amorphous TiO2 with 4.1 OH/nm², reaction O-H* + RuCp2 → O-Ru(C5H5)* + CpH (RuCp2 = bis(cyclopentadienyl)ruthenium), lateral cell area 1.46 nm², under 10 Pa of gas by transition-state theory on rev-vdW-DF2//r2SCAN+rVV10 (remark: this method missed its lab check on sticking probabilities; one patch of a glass that a learned potential made) => log10 of the net rate per site in s⁻¹, ignoring competing reactions (150 °C) -9.0, log10 of the net rate per site in s⁻¹, ignoring competing reactions (250 °C) -7.4, log10 of the net rate per site in s⁻¹, ignoring competing reactions (350 °C) -6.4, log10 of the net rate per site in s⁻¹, ignoring competing reactions (450 °C) -5.6
an isolated pair of neutral V and Co atoms, lowest electronic state found, relative to the separate atoms by scalar-relativistic Hartree-Fock (remark: not checked against measurements) => interaction energy (1.8 Å apart) 4.784 eV
amorphous In-Ga-Zn oxide (In:Ga:Zn = 2:1:1), O atom (bonded to 3 In and 1 Ga; 3.05 Å from the defect) at an O vacancy holding one H (charge -1; as H on metal; the missing O was bonded to 1 In, 1 Ga and 2 Zn; nearest metals In at 1.8 Å, Zn at 2.0 Å, Zn at 2.3 Å, Ga at 2.7 Å and Ga at 3.5 Å) by r²SCAN (remark: not checked against measurements; a learned potential made the glass; it may ionize in a larger cell; metals trap two of the electrons, and in HSE06 such forms are almost never as stable as charge +1; without the cell's charged background, about 0.2 eV higher per unit of positive charge; with the core hole its sign may differ) => initial-state O 1s binding-energy shift (relative to its element's mean in the defect-free film) -0.07 eV, initial-state O 1s binding-energy shift (relative to the same atom without the defect) -0.30 eV
LiSrGe2 (space group Pnma, No. 62), r²SCAN geometry, b < a < c setting by r2SCAN + Boltzmann transport with a constant mean free path (remark: this method missed its lab check; a component's sign depends on the scattering that is assumed; so anisotropic that a polycrystal's value can lie far from the mean) => ordinary weak-field Hall coefficient at 295 K (negative if electron-like) (field along a) -5.90 ×10⁻¹⁰ m³/C, ordinary weak-field Hall coefficient at 295 K (negative if electron-like) (field along b) -7.37 ×10⁻¹⁰ m³/C, ordinary weak-field Hall coefficient at 295 K (negative if electron-like) (field along c) -0.743 ×10⁻¹⁰ m³/C, ordinary weak-field Hall coefficient at 295 K (negative if electron-like) (averaged over directions) -4.67 ×10⁻¹⁰ m³/C
HZO (space group Pc, No. 7), oxygen divacancy (v_O–v_O), polar orthorhombic phase, Hf and Zr in alternate (001) planes, charge -1, spin 1/2, on the O site with 2 Hf and 2 Zr at a mean 2.19 Å and the O site with 2 Hf and 2 Zr at a mean 2.19 Å, about C1 symmetry, nucleus: O with 2 Hf at 2.04 to 2.13 Å and 1 Zr at 2.16 Å, 3.22 Å from the atom with the most spin by HSE (remark: this charge is never the stable one) => net p spin on the atom (in its PAW sphere) 0.007 electrons
gas-phase reaction Si(NMe2)3(NC4H8) → Si(NMe2)3 + NC4H8, NC4H8: pyrrolidino by ωB97M(2)//PBE0-D3(BJ) (remark: not checked against measurements) => bond dissociation enthalpy at 298 K 416.0 kJ/mol
transition state of the gas-phase protolysis Ni(tmeda)Cl2 + HCOOH → Ni(tmeda)(HCOO)Cl + HCl, triplet path; tmeda: tetramethylethylenediamine by ωB97X-D3(BJ) => H-Cl distance (forming bond) 1.33 Å, H-Cl Mayer bond order (forming bond) 0.84
gas-phase reaction Te(OMe)2 + H2O → Te(OH)(OMe) + MeOH by transition-state theory on r2SCAN-D4//PBE0-D3(BJ) (remark: not checked against measurements; the barrier from the reactants' complex may be much higher) => log10 of the rate per molecule in s⁻¹ under 100 Pa of the co-reactant (200 °C) -2.0, log10 of the rate per molecule in s⁻¹ under 100 Pa of the co-reactant (300 °C) -1.3, log10 of the rate per molecule in s⁻¹ under 100 Pa of the co-reactant (400 °C) -0.7
silicon carbide (space group F-43m, No. 216), C primary knock-on atom (PKA), primary knock-on atom with 4 bonds to Si, initial kinetic energy 29.7 eV, directed along [-0.08 -1 -0.75], 33° from head-on with a bonded neighbor, aimed 0.5 Å wide of the C atom 3.0 Å ahead, one 184-atom simulation at 0 K by r2SCAN molecular dynamics => time of the highest potential energy 40.9 fs, distance of the struck atom from its site (at the highest potential energy) 3.69 Å, closest C-C approach in the cell 1.20 Å, closest C-Si approach in the cell 1.29 Å, closest Si-Si approach in the cell 2.18 Å
wurtzite GaN (space group P63mc), As on Ga's site, net spin 1 μB at charge +1 and 0 μB at charge 0 by HISS (remark: one charge is never the lowest (negative U); such values missed their lab check) => emission width at 0 K (hole capture at charge 0) 0.51 eV
clean Si(100)-p(2×2) surface with asymmetric dimers, C atom (bonded to 3 H and N; one of 10 alike) of intact adsorbed Ta(NMe2)5, surface coverage 0.85 nm⁻² by r2SCAN+rVV10 (remark: partly dissociated, with a bond stretched by over 18%; at best metastable, as a reacted form is lower) => shortest bond length C-H 1.09 Å, longest bond length C-H 1.10 Å, bond length C-N 1.46 Å, height above the adsorbate-free surface's top heavy atom 2.6 Å
amorphous In-Ga-Zn oxide (In:Ga:Zn = 3:1:2), O atom (neighbours Zn at 1.98 Å (which has 4 O), Ga at 2.01 Å (5 O), In at 2.14 Å (5 O), In at 2.37 Å (4 O); 2.31 Å from the defect) at an O vacancy holding one H (charge -1; as H on metal; the missing O was bonded to 2 In and 2 Zn; nearest metals In at 1.3 Å, In at 1.7 Å, In at 2.8 Å, Zn at 3.8 Å and Ga at 3.8 Å) by HSE06 on r2SCAN geometries (remark: such values missed their lab check; a learned potential made the glass; metals trap two of the electrons, and in HSE06 such forms are almost never as stable as charge +1) => quadrupole coupling C_Q of ¹⁷O -2.12 MHz, field-gradient asymmetry η 0.36
CH3O* → CH3* + O* on Ir(211) by RPBE//rev-vdW-DF2 (remark: not checked against measurements) => reaction energy (each species adsorbed separately) -0.71 eV
a 2-atom Sn cluster on Mo(110), lowest form found, unreacted with the surface by r2SCAN+rVV10 (remark: this method missed its lab check) => binding energy per atom against isolated adatoms (positive if bound) 0.10 eV, energy to detach one atom as an isolated adatom 0.20 eV, binding energy per atom against free atoms (positive if bound) 4.75 eV
AuGa (space group Pnma, No. 62), r²SCAN geometry, b < a < c setting by PBEsol + Boltzmann transport with a constant mean free path (remark: the same calculation in r2SCAN missed its lab check; so anisotropic that a polycrystal's value can lie far from the mean) => apparent carrier density from the size of the mean Hall coefficient at 295 K 77.5 ×10²² cm⁻³, Hall mobility at 295 K per nm of mean free path 0.0611 cm²/(V s)
vacancy of Te beside a vacancy of Te across the layer in free-standing monolayer 2H-MoTe2 by r2SCAN+rVV10 (remark: not checked against measurements) => formation energy when neutral (from solid Te) 4.29 eV, formation energy when neutral (Mo-rich) 3.62 eV, formation energy when neutral (Te-rich) 4.29 eV
an isolated pair of neutral He and Pt atoms, lowest electronic state found by scalar-relativistic r2SCAN => energy of the next electron configuration found above the lowest (2.6 Å apart) 0.02 eV
gas-phase dissociative electron attachment e⁻ + Hf(NMe2)2(OH) → Hf(NMe2)(OH) + NMe2⁻ by PBE0-D3(BJ)//ωB97X-D3(BJ) (remark: not checked against measurements) => thermochemical threshold energy at 0 K 3.37 eV
aluminum arsenide, Pb-for-Al substitution, optimal growth conditions for doping, Pb at -0.18 eV and Al at -1.24 eV on a chemical-potential scale where the pure elements are 0 by r2SCAN with HSE06 band edges (remark: not checked against measurements) => formation energy with Fermi level at valence band top (charge +1) -0.20 eV, formation energy with Fermi level at valence band top (charge -1) 3.34 eV, formation energy with Fermi level in mid gap 0.85 eV
Heusler Ni2HfAl by r2SCAN + Boltzmann transport (remark: this method missed its lab check; the mean free path is too short for Boltzmann transport to be reliable) => phonon-limited resistivity at 295 K 38.5 μΩ cm, phonon-limited resistivity at 373 K 48.8 μΩ cm, phonon-limited resistivity at 673 K 85.8 μΩ cm
beta-gallium(III) oxide, N in an interstitial position, overall spin moment 1 μB when the defect charge is +4, 0 μB when it is +3 by DD-r2SCAN (remark: the same atoms are lower as another defect; such values missed their lab check) => emission width at 0 K (electron capture at charge +4) 0.71 eV
HF2⁻-mediated Si–Ge bond scission in the SiGe model cluster Si(GeH3)(OH)2-GeH3 in water, no further explicit waters, etchant at 1 mol/L, associative path by LC-ωPBE-D3(BJ)/SMD//B3LYP-D4 (remark: this method missed its lab check; with so few waters the separated reactants lie too high, so the etchant seems too reactive; ωB97M-V's barriers for Ge and SiGe are far above those from measured etch rates) => Gibbs energy barrier at 25 °C (largest rise from the reactants or any minimum reached first) 43.6 kJ/mol, log10 of the Eyring rate per bond in s⁻¹ (25 °C, 1 mol/L of etchant) 5.2
single gas-phase pair of neutral He and Bi atoms, lowest-energy spin-unrestricted solution found by scalar-relativistic r2SCAN => expectation value of S² (2.4 Å apart) 3.75, expectation value of S² (2.6 Å apart) 3.75, expectation value of S² (2.8 Å apart) 3.75, expectation value of S² (3 Å apart) 3.75, expectation value of S² (3.25 Å apart) 3.75
amorphous SiO2 with 4.1 OH/nm², reaction O-[C4H12NSi]* + RuCp2 → O-Ru(C5H5)* + [C4H12NSi]C5H5 (RuCp2 = bis(cyclopentadienyl)ruthenium) at a full inhibitor layer of bis(dimethylamino)dimethylsilane (bound by SiMe2(NMe2)2 + H* → SiC4H12N* + C2H7N; 2.1 per nm²), in-plane cell area 1.45 nm² by ωB97M-V//r2SCAN+rVV10 (remark: not checked against measurements; a higher saddle may lie on the way; from a constrained structure, not a true saddle; one patch of a glass that a learned potential made; the slab has a lower form) => transition-state energy (relative to the separated reactants) 3.46 eV, activation barrier (from the adsorbed state) 4.28 eV